Calculated properties

Y3ScO6 (space group Cmc21, no. 36); r²SCAN; elastic constant (C11): 245 GPa; elastic constant (C12): 91.0 GPa; elastic constant (C13): 78.9 GPa; elastic constant (C22): 277 GPa; elastic constant (C23): 70.1 GPa; elastic constant (C33): 335 GPa